First-principles data

Compound  System  Method  Remark  Result
the aqueous cleavage of the Si-N bond of Si(NH2)3-NHSiF3 (a cluster model of silicon nitride) by HF with H3O⁺  3 further explicit waters, etchant at 1 mol/L, its parts already together, associative path  ωB97M-V/C-PCM//B3LYP-D4  this method missed its lab check; no saddle was found, so a constrained structure stands in for it  Gibbs energy of the first transition state relative to the separated reactants (Si-F forms and 2 H transfers, 25 °C) -16.7 kJ/mol
Si-H bond oxidation by H₂O₂ together with HF in water, with the Si(SiH₃)₂(OH)-H cluster representing silicon  nonconcerted oxidation, 3 additional explicit H₂O, 1 M preformed etchant complex  DLPNO-CCSD(T)/CBS//B3LYP-D4 plus ωB97M-V/SMD solvation  this method missed its lab check; in ωB97M-V/SMD it lies below a neighboring minimum, so is no barrier from that side  Gibbs energy of the first transition state relative to the separated reactants (Si-O forms and H transfer, 25 °C) 77.1 kJ/mol
acid hydrolysis of the Si–C bond in SiF₃-CH₂CH₂SiH₃ (a cluster model of SiC or SiCO) by H₃O⁺ in aqueous solution  1 M etchant, 3 more waters treated explicitly, associative channel  PBE0-D3(BJ)/SMD//B3LYP-D4  this method missed its lab check; in ωB97M-V/SMD it lies below a neighboring minimum, so is no barrier from that side; probably too high, as the hydronium must stay beside the bond  Gibbs energy of the first transition state relative to the separated reactants (Si-O forms, 25 °C) 64.3 kJ/mol
Si-O bond breaking by aqueous F⁻ etchant in the Si(OH)₃-OHf(OH)₃ cluster model of Hf silicate  1 M etchant, 3 more waters treated explicitly, associative channel  r²SCAN-D4/SMD//B3LYP-D4  this method missed its lab check; includes the metal's uptake of water; the metal may hold too few waters; forms with a further bridge, which can be much lower, were left out  Gibbs energy of the first transition state relative to the separated reactants (Si-F forms, 25 °C) -10.1 kJ/mol; Gibbs energy of the first intermediate relative to the separated reactants (adduct, 25 °C) -17.1 kJ/mol; Gibbs energy of the second transition state relative to the separated reactants (2 H transfers, 25 °C) 1.8 kJ/mol; Gibbs energy of the second intermediate relative to the separated reactants (adduct, 25 °C) -19.6 kJ/mol; Gibbs energy of the third transition state relative to the separated reactants (Si-O breaks, 25 °C) -4.8 kJ/mol
Si-H bond oxidation by H₂O₂ together with HCl in water, with the Si(SiH₃)F₂-H cluster representing silicon  nonconcerted oxidation, 3 additional explicit H₂O, 1 M preformed etchant complex  PBE0-D3(BJ)/SMD//B3LYP-D4  this method missed its lab check; in ωB97M-V/SMD it lies below a neighboring minimum, so is no barrier from that side  Gibbs energy of the first transition state relative to the separated reactants (Si-O forms and H transfer, 25 °C) 45.7 kJ/mol
Si–Si bond of the Si cluster SiH₂(OH)–SiH₃ oxidized by aqueous H₂O₂ in the presence of F⁻  nonconcerted oxidation, 3 additional explicit H₂O, 1 M preformed etchant complex  LC-ωPBE-D3(BJ)/SMD//B3LYP-D4  this method missed its lab check; the vibrations don't confirm a saddle  Gibbs energy of the first transition state relative to the separated reactants (Si-O forms and H transfer, 25 °C) 52.7 kJ/mol
reaction of aqueous OH⁻ with the SiF₃–SbH₂ cluster (Sb-doped Si model) breaking the Si–Sb bond  1 M etchant, 3 more waters treated explicitly, associative channel  ωB97M-V/SMD//B3LYP-D4  this method missed its lab check; no saddle was found, so a constrained structure stands in for it  Gibbs energy of the first transition state relative to the separated reactants (Si-O forms and H transfer, 25 °C) 34.8 kJ/mol
aqueous Si(SiH₃)₃–Br + F⁻ reaction (Si–Br scission, cluster model of Si after halogen etching)  1 M etchant, 4 more waters treated explicitly, associative channel  ωB97M-V/C-PCM//B3LYP-D4  this method missed its lab check; no saddle was found, so a constrained structure stands in for it  Gibbs energy of the first transition state relative to the separated reactants (Si-F forms, 25 °C) 32.9 kJ/mol; Gibbs energy of the second transition state relative to the separated reactants (Si-Br breaks, 25 °C) -50.6 kJ/mol
Ge–Ge bond-breaking reaction between water and GeH₂(OH)-GeH₃ (a cluster representing germanium) under aqueous conditions with NH₃ as the assisting species  1 M etchant, 3 more waters treated explicitly, associative channel  PBE0-D3(BJ)/SMD//B3LYP-D4  this method missed its lab check; in ωB97M-V/SMD it lies below a neighboring minimum, so is no barrier from that side  Gibbs energy of the first transition state relative to the separated reactants (Ge-O forms and H transfer, 25 °C) 44.7 kJ/mol
the aqueous cleavage of the Si-Si bond of SiH3-SiH3 (a cluster model of silicon) by OH⁻  no further explicit waters, etchant at 1 mol/L, associative path  DLPNO-CCSD(T)/CBS//B3LYP-D4 plus ωB97M-V/SMD solvation  this method missed its lab check; the vibrations don't confirm a saddle; with so few waters the separated reactants lie too high, so the etchant seems too reactive  Gibbs energy of the first transition state relative to the separated reactants (Si-O forms, 25 °C) 31.5 kJ/mol
Si–H bond rupture in aqueous medium with F⁻ as the etching species (SiGeSn represented by the cluster Si(SiH₃)(SnH₃)(OH)–H)  1 M etchant, 3 more waters treated explicitly, associative channel  ωB97M-V/SMD//B3LYP-D4  this method missed its lab check; no saddle was found, so a constrained structure stands in for it  Gibbs energy of the first transition state relative to the separated reactants (Si-F forms, 25 °C) 31.2 kJ/mol
the aqueous cleavage of the Si-Cl bond of Si(SiH3)3-Cl (a cluster model of silicon after a halogen's etch) by HF  1 further explicit water, etchant at 1 mol/L, associative path  ωB97M-V/C-PCM//B3LYP-D4  this method missed its lab check; in ωB97M-V/SMD it lies below a neighboring minimum, so is no barrier from that side  Gibbs energy of the first transition state relative to the separated reactants (Si-F forms and H transfer, 25 °C) 54.5 kJ/mol